Calculated properties

| Crystal | Space group | Case | Method | Calculated direct band gap [eV] |
|---|---|---|---|---|
| Cs2SbOF5 | I4mm | with the lattice vectors of Cs2BiOF5 | MS-PBEl | 3.557 |